Calculated properties

The (11-20) surface of Ga3Al2P2Sb3 (R3m) (6.2 Å film) was studied in r2SCAN meta-GGA, where its average nearest-neighbor distance equals 2.466 Å, its vertical distance between the film's topmost and bottommost nuclei equals 4.934 Å and its minimum nearest-neighbour distance equals 2.317 Å.
WFe₅Al₄ (P4/mmm) was studied in EAM (force field), where its bulk elastic modulus equals 81 GPa.
Within r2SCAN meta-GGA, AgCd₂AlO₄ (I-42m) is found to have a unit-cell edge length a of 5.115 Å and a lattice parameter c of 8.757 Å.
An arsenic-for-selenium substitution in FrScSe₂ (P6₃/mmc) (site fraction 1/16) was studied in r2SCAN meta-GGA, where its total magnetization of the cell equals 1 Bohr magnetons and its largest local magnetic moment (spin contribution) equals 0.420 Bohr magnetons.